* ScZrGe2 in Amm2, orthorhombic: DFT (r2SCAN) states at the Fermi level 0.35 per eV per atom
* LiRh3Sn5 in Pbcm, orthorhombic: DFT (r2SCAN) states at the Fermi level per eV per atom of its element (Rh 4d) 0.33, states at the Fermi level per eV per atom of its element (Sn 5s) 0.038, states at the Fermi level per eV per atom of its element (Sn 5p) 0.24
* ZrIn3 in I4/mmm, tetragonal: DFT (r2SCAN) permittivity at 633 nm (ε1) 19, permittivity at 633 nm (ε2) 31
* NiGe2P3 in Imm2, orthorhombic: DFT (r2SCAN) states at the Fermi level per eV per atom of its element (Ni 3d) 0.61, states at the Fermi level per eV per atom of its element (Ge 4s) 0.012, states at the Fermi level per eV per atom of its element (Ge 4p) 0.071, states at the Fermi level per eV per atom of its element (P 3p) 0.18
* La2CoCu3Ge4 in P-4m2, tetragonal: DFT (r2SCAN) states at the Fermi level per eV per atom of its element (La 5d) 0.53, states at the Fermi level per eV per atom of its element (La 4f) 0.090, states at the Fermi level per eV per atom of its element (Co 3d) 0.73, states at the Fermi level per eV per atom of its element (Cu 3d) 0.10, states at the Fermi level per eV per atom of its element (Ge 4s) 0.042, states at the Fermi level per eV per atom of its element (Ge 4p) 0.30
* Ni3AlO6 in P-3m1, trigonal: r2SCAN+U density 5.02 g/cm³
* Na2MgAlF7 in Imma: DFT (r2SCAN) quadrupole coupling size (Al) 1.92 MHz, highest NQR line (Al) 0.559 MHz
* Fe3Sn in I4/mmm, tetragonal: DFT (r2SCAN) sizes of spin moments (with spin-orbit coupling, Fe) 2.77 μB, net spin moment (with spin-orbit coupling) 7.89 μB per formula unit
* La2MgPt4Zn3 in P-4m2: DFT (r2SCAN) absorption of a small sphere in water (400 to 700 nm) 21 μm²/μm³, absorption of a small sphere in water (700 to 1350 nm) 5.4 μm²/μm³
* δ-AuSn in P63/mmc: DFT (r2SCAN) mean Bader basin volume (Au) 23.7 Å³, mean Bader basin volume (Sn) 22.3 Å³
* AcCuO3 in Pm-3m: DFT (r2SCAN) mean Bader basin volume (Cu) 7.1 Å³, mean Bader basin volume (Ac) 19.4 Å³, mean Bader basin volume (O) 11.1 Å³
* Cs2VF4 in I4/mmm, tetragonal: r2SCAN+U largest spin moment within a sphere 2.27 μB
* CsCoVF6 in P-1, triclinic: r2SCAN+U magnetic moment 0.0 μB/atom
* Pd2InSi in Pmmn, orthorhombic: DFT (r2SCAN) permittivity at 633 nm (ε1) -1.4, permittivity at 633 nm (ε2) 15
* Ni3O4 in C2/m, monoclinic: r2SCAN+U electrons per atom (filled shells, Ni 3d) 8.1, band centre from the Fermi level (filled shells, Ni 3d) -3.87 eV, electrons per atom (filled shells, O 2p) 5.0, band centre from the Fermi level (filled shells, O 2p) -4.15 eV
* Cs2NbCl6 in Fm-3m, cubic: r2SCAN+rVV10 magnetic moment 0.1 μB/atom
* ScCu8Zn4 in I4/mmm, tetragonal: DFT (r2SCAN) permittivity at 633 nm (ε1) -14, permittivity at 633 nm (ε2) 11
* Ti4RhPd3 in P4/mmm: DFT (r2SCAN) electrons per atom (filled shells, Ti 3d) 2.8, band centre from the Fermi level (filled shells, Ti 3d) -1.95 eV, electrons per atom (filled shells, Rh 4d) 8.3, band centre from the Fermi level (filled shells, Rh 4d) -3.35 eV, electrons per atom (filled shells, Pd 4d) 9.2, band centre from the Fermi level (filled shells, Pd 4d) -3.86 eV
* La2Au3Ga4Al in P-4m2, tetragonal: DFT (r2SCAN) width of hyperbolic range 0.00 eV, mean interband ε2 from 800 to 2500 nm 28
* ordered Cs1.5Na0.5USe3 in C2/m, monoclinic: r2SCAN+rVV10 spin polarisation of current 100 %
* NiCu2Au2 in C2/m, monoclinic: DFT (r2SCAN) volume 14 Å³/atom
* BiRhO3 in R3c: DFT (r2SCAN) shear modulus 58.5 GPa, Young's modulus 155 GPa, Poisson ratio 0.32, density 9.65 g/cm³, hydrostatic bulk modulus 133 GPa, universal anisotropy index 1.8
* Ho6NpO12 in R-3, rhombohedral: r2SCAN shifted to the HSE06 gap (remark: 4f levels left out) onset of direct absorption at 1 per μm 4.29 eV, theoretical onset above band gap 0.46 eV, onset of direct absorption at 10 per μm 4.75 eV, direct absorption at 589 nm 0.00 per μm, efficiency of an ideal solar cell 0.5 μm thick by direct absorption 0.0 %
* MnPd12Sb3 in P4/mmm, tetragonal: DFT (r2SCAN) theoretical band gap with spin-orbit coupling 0.00 eV
* Rb4InBr5 in I4, tetragonal: r2SCAN+rVV10 hole mass (in the ab plane) 21 m_e, hole mass (along c) 0.41 m_e
* CaScZrPt2 in I-4m2: DFT (r2SCAN) electrons per atom (filled shells, Sc 3d) 1.9, band centre from the Fermi level (filled shells, Sc 3d) -2.21 eV, electrons per atom (filled shells, Zr 4d) 3.2, band centre from the Fermi level (filled shells, Zr 4d) -2.33 eV, electrons per atom (filled shells, Pt 5d) 9.0, band centre from the Fermi level (filled shells, Pt 5d) -3.92 eV
* Hf6AlN in R-3, rhombohedral: DFT (r2SCAN) electrons per atom (filled shells, Hf 5d) 2.9, band centre from the Fermi level (filled shells, Hf 5d) -1.76 eV, electrons per atom (filled shells, Al 3p) 2.5, band centre from the Fermi level (filled shells, Al 3p) -2.37 eV, electrons per atom (filled shells, N 2p) 4.1, band centre from the Fermi level (filled shells, N 2p) -5.36 eV
* Ba2MgFe2B2P4O18 in P-1, triclinic: r2SCAN+U Curie Weiss temperature -4.3 K
* Ti2Co3Si in P63/mmc: DFT (r2SCAN) states at the Fermi level 0.89 per eV per atom
* Ta5Nb6Au in Immm, orthorhombic: DFT (r2SCAN) mean Bader charge (Ta) -0.05 e, mean Bader charge (Nb) 0.30 e, mean Bader charge (Au) -1.56 e
* SrLaZnGa in F-43m, cubic: DFT (r2SCAN) (remark: metallic, and in good metals electrons carry most of the heat) bulk over shear modulus 1.61, longitudinal sound speed 3.80 km/s, transverse sound speed 2.21 km/s, mean sound speed 2.45 km/s, Debye temperature 241 K, minimum lattice thermal conductivity 0.50 W/(m K)
* La2Pt12Ga7 in P-6: DFT (r2SCAN) mean Bader charge (La) 1.73 e, mean Bader charge (Pt) -0.73 e, mean Bader charge (Ga) 0.76 e